Calculated properties

| crystal | space group | method | E_form [eV per atom] |
|---|---|---|---|
| NaMnF₃ | Pnma | rev-vdW-DF2 | -2.61 |